First-principles data

Ni₃Ti₃Si₂Ge (P6̄, hexagonal) / MACE-MPA-0 (machine-learned potential) / C44 119.6 GPa / Voigt-Reuss-Hill Poisson ratio ν_VRH 0.296 / longitudinal wave velocity of the polycrystalline aggregate 6.652 km s⁻¹ / speed of sound (shear waves, polycrystal) 3.583 km s⁻¹ / θD from the mean sound velocity 500.7 K